Computed values

formula	space group	case	method	result
PdNi2	P-3m1	-	rSCAN	magnetic moment 0.62 μ_B/atom
Sc5Ni	C2/m	at 8 gigapascals	r²SCAN	atomic volume 19.6 Å^3/atom